First-principles data

When CaH2S2 [P-3m1] is calculated with rVV10, the formation energy per atom is -1.03 eV/atom.
When ZrSeTe [P3m1] is calculated with rev-vdW-DF2, the mean atomic volume is 27.4 Å³/atom.